Calculated properties

[r2SCAN] Na₄Mg₄Pb₃ in I4/mmm, No. 139: atomic volume = 25.8 Å3/atom
[r2SCAN+rVV10] Cu₃WSe₅ in P3, No. 143: ΔHf = -0.30 eV atom⁻¹